Computed values

Compound; System; Functional; Remark; Result
Ir(CO)4 adsorbed on Ir(111); -; r2SCAN+rVV10//rev-vdW-DF2; "the same calculation in rev-vdW-DF2 missed its lab check; a ligand is bound by another atom than usual; some starts fell apart, so it may be short-lived"; formation energy (against Ir(s), CH4(g), H2O(g) and H2(g)) 5.53 eV
Co(CH2CHCH2) on Si-terminated CoSi2(111); -; optB88-vdW//rev-vdW-DF2; the same calculation in rev-vdW-DF2 missed its lab check; formation energy (against Co(s), CH4(g) and H2(g)) 1.72 eV
substitutional nitrogen impurity (N_O) in amorphous In-Ga-Zn-O of composition In:Ga:Zn = 3:2:1; at an O site originally bonded to Ga at 1.98 Å, Ga at 2.11 Å, In at 2.12 Å, In at 2.19 Å, Fermi level at the conduction band minimum, against ½N2 and ½O2; HSE06; "a learned potential made the glass; not checked against measurements, and a related check on crystals missed; one site in one model"; "formation energy (charge +1) 5.95 eV; formation energy (charge -1) 3.80 eV"
TaCp(CO)2 adsorbed on Al-terminated Al3Ta(110); -; rev-vdW-DF2; "this method missed its lab check; some starts fell apart, so it may be short-lived"; formation energy (against Ta(s), CH4(g), H2O(g) and H2(g)) 7.29 eV
adsorbed Rh(CH3)(CO)2 on Al/Rh-terminated RhAl(110); -; r2SCAN+rVV10//rev-vdW-DF2; the same calculation in rev-vdW-DF2 missed its lab check; formation energy (against Rh(s), CH4(g), H2O(g) and H2(g)) 3.56 eV
N on O's site in amorphous InGaZnO4; at an O site originally bonded to Ga at 1.86 Å, In at 2.17 Å, Zn at 2.18 Å, Zn at 2.19 Å, Fermi level at the conduction band minimum, against ½N2 and ½O2; DD-PBE0; "a learned potential made the glass; not checked against measurements, and a related check on crystals missed; one site in one model"; "formation energy (charge +1) 5.29 eV; formation energy (charge -1) 3.39 eV"
substitutional nitrogen impurity (N_O) in amorphous In-Ga-Zn-O of composition In:Ga:Zn = 1:1:2; at an O site originally bonded to Ga at 1.88 Å, Zn at 2.02 Å, Zn at 2.07 Å, Zn at 2.08 Å, Fermi level at the conduction band minimum, against ½N2 and ½O2; r2SCAN; "a learned potential made the glass; not checked against measurements, and a related check on crystals missed; one site in one model; may include the glass's own relaxation; the holes would rather be in the valence band"; formation energy (charge +1) 6.03 eV
Co(CH3N(CH3)CH2CHN(CH3)CH3)(ads) on Co(0001); -; rev-vdW-DF2; this method missed its lab check; formation energy (against Co(s), CH4(g), NH3(g) and H2(g)) 5.46 eV
COH on the Si/Ti-terminated C54 TiSi2(131) surface (a < b < c setting); -; rev-vdW-DF2; this method missed its lab check; formation energy (against CH4(g), H2O(g) and H2(g)) 1.52 eV
NCCN adsorbed on the Rh (111) facet; -; optB88-vdW//rev-vdW-DF2; the same calculation in rev-vdW-DF2 missed its lab check; formation energy (against NH3(g), CH4(g) and H2(g)) 4.94 eV
Al(N(CH3)2)(acac) adsorbed on Al/Ir-terminated IrAl(110); acac: acetylacetonate; optB88-vdW//rev-vdW-DF2; the same calculation in rev-vdW-DF2 missed its lab check; formation energy (against Al(s), CH4(g), H2O(g), NH3(g) and H2(g)) 1.94 eV
CH3CHCH adsorbed on Ru/Si-terminated CsCl-type RuSi(110); -; RPBE//rev-vdW-DF2; the same calculation in rev-vdW-DF2 missed its lab check; formation energy (against CH4(g) and H2(g)) 3.53 eV
NH adsorbed on Si-terminated tetragonal MoSi2(112) precovered with 9.7 N per nm²; 1.24 nm² cell; optB88-vdW//rev-vdW-DF2; "the same calculation in rev-vdW-DF2 missed its lab check on clean surfaces; the surface itself rearranges; the layer has a lower arrangement that the search missed; may include a further rebuilding of the surface"; "formation energy (against NH3(g) and H2(g)) -1.41 eV; change in adsorption energy from the clean surface (positive if weaker) -0.74 eV"
self-adatom on bcc W(310); in a larger cell of 156 sites, ideal cut; RPBE; not checked against measurements; formation energy (against the bulk) 0.23 eV
SiH2 adsorbed on Si-terminated ZrSi2(021) (axes c < a < b); -; rev-vdW-DF2; this method missed its lab check; formation energy (against SiH4(g) and H2(g)) -0.86 eV
SiH2OCH(CH2N(CH3)2)(CH3)* on Cu(111); -; RPBE//rev-vdW-DF2; the same calculation in rev-vdW-DF2 missed its lab check; formation energy (against CH4(g), NH3(g), H2O(g), SiH4(g) and H2(g)) 5.73 eV
Cl on O's site in amorphous In-Zn oxide (In:Zn = 1:5); at an O site originally bonded to Zn at 1.96 Å, Zn at 1.99 Å, Zn at 2.01 Å, Zn at 2.09 Å, Fermi level at the conduction band minimum, against ½Cl2 and ½O2; HSE06; "a learned potential made the glass; not checked against measurements; one site in one model"; formation energy (charge +1) 1.53 eV
interstitial H near the a-SiO2/a-InGaZnO4 interface; 0.3 Å into the amorphous SiO2 from interface 2, bonded to 1 O at charge +1, bonded to 1 In + 1 Zn at charge -1, Fermi level at the VBM of amorphous InGaZnO4, against H2 molecules; r2SCAN; "one site in one model; not checked against measurements"; formation energy (charge -1) 2.84 eV
O adatom on Mo(110) precovered with 1.7 (CH3)3CN per nm²; 1.75 nm² cell; RPBE//rev-vdW-DF2; the same calculation in rev-vdW-DF2 missed its lab check on clean surfaces; formation energy (against H2O(g) and H2(g)) -1.48 eV
CH3C adsorbed on Si-terminated tetragonal WSi2(112); -; rev-vdW-DF2; this method missed its lab check; formation energy (against CH4(g) and H2(g)) 1.34 eV
CNH2 adsorbed on the N-terminated (10-11) surface of ε-TaN; -; RPBE//rev-vdW-DF2; the same calculation in rev-vdW-DF2 missed its lab check; formation energy (against CH4(g), NH3(g) and H2(g)) 1.15 eV
cyclo[C(CH(CH3)2)CH2CH2CH(CH3)CH2CH2]* on Ru(0001); -; optB88-vdW//rev-vdW-DF2; "the same calculation in rev-vdW-DF2 missed its lab check; some starts fell apart, so it may be short-lived"; formation energy (against CH4(g) and H2(g)) 5.92 eV
N on O's site in amorphous In-Ga-Zn oxide (In:Ga:Zn = 2:2:1); at an O site originally bonded to Ga at 1.86 Å, In at 2.09 Å, In at 2.23 Å, Fermi level at the conduction band minimum, against ½N2 and ½O2; DD-PBE0; "a learned potential made the glass; not checked against measurements, and a related check on crystals missed; one site in one model; includes a lasting rearrangement of the glass"; formation energy (charge +1) 6.07 eV
interstitial O in amorphous In-Ga-Zn oxide (In:Ga:Zn = 4:1:1); at a site where it rests at charge 0 as a peroxide ion, with O bonded to Zn at 2.01 Å, In at 2.21 Å, In at 2.65 Å, and O bonded to In at 2.20 Å, In at 2.26 Å, Fermi level at the conduction band minimum, against ½O2; HSE06 (relaxed in HSE06); "a learned potential made the glass; not checked against measurements, and a related check on crystals missed; one site in one model"; formation energy (charge -2) -0.51 eV
adsorbed CH2C(CH2)NC(CH3)NC(CH2)CH2 on the Ni-terminated (100) surface of δ-Ni2Si (axis convention b < a < c); -; optB88-vdW//rev-vdW-DF2; the same calculation in rev-vdW-DF2 missed its lab check; formation energy (against CH4(g), NH3(g) and H2(g)) 7.36 eV
cyclo[CH2CH2CH2CH2CH2CH] adsorbate on the Si-terminated (110) surface of Mo3Si; -; r2SCAN+rVV10//rev-vdW-DF2; the same calculation in rev-vdW-DF2 missed its lab check; formation energy (against CH4(g) and H2(g)) 4.12 eV
O_i in a-In-Ga-Zn-O (In:Ga:Zn = 1:1:4); at a site where it rests at charge 0 as a peroxide ion, with O bonded to Zn at 2.03 Å, Zn at 2.10 Å, Zn at 2.11 Å, and O bonded to Zn at 1.96 Å, In at 2.26 Å, Fermi level at the conduction band minimum, against ½O2; HISS; "a learned potential made the glass; not checked against measurements, and a related check on crystals missed; a single hole may be bound too weakly; one site in one model"; formation energy (charge -1) -0.09 eV
substitutional nitrogen impurity (N_O) in amorphous In-Ga-Zn-O of composition In:Ga:Zn = 1:3:2; at an O site originally bonded to Ga at 1.82 Å, Ga at 1.83 Å, Zn at 1.99 Å, Fermi level at the conduction band minimum, against ½N2 and ½O2; HSE06; "a learned potential made the glass; not checked against measurements, and a related check on crystals missed; a single hole may be bound too weakly; one site in one model"; formation energy (charge 0) 4.73 eV
substitutional F on the O site in amorphous In-Zn-O (In:Zn = 1:1); at an O site originally bonded to Zn at 1.95 Å, In at 2.05 Å, In at 2.11 Å, Fermi level at the conduction band minimum, against ½F2 and ½O2; HSE06; "a learned potential made the glass; not checked against measurements; one site in one model; the ion has left its site, so it's more like an interstitial near a neutral vacancy"; formation energy (charge -1) 0.49 eV
Hf(NH2)(HI)I2 adsorbed on Hf/N-terminated HfN(100); -; r2SCAN+rVV10//rev-vdW-DF2; "the same calculation in rev-vdW-DF2 missed its lab check; the program warned about an electronic state"; formation energy (against Hf(s), HI(g), NH3(g) and H2(g)) -7.74 eV
substitutional F on the O site in amorphous In-Ga-O (In:Ga = 1:5); at an O site originally bonded to Ga at 1.82 Å, Ga at 1.85 Å, In at 2.13 Å, Fermi level at the conduction band minimum, against ½F2 and ½O2; DD-PBE0; "a learned potential made the glass; not checked against measurements; one site in one model; includes a lasting rearrangement of the glass"; formation energy (charge -1) 0.54 eV
interstitial H near the a-ZrO2/a-Al2O3 interface; 5.8 Å into the amorphous ZrO2 from interface 2, bonded to 1 O at charge +1, bonded to 2 Zr at charge -1, Fermi level at the VBM of amorphous ZrO2, against H2 molecules; HISS; "one site in one model; the H stays a proton, with its electrons on the stack's own atoms; not checked against measurements"; formation energy (charge 0) 0.96 eV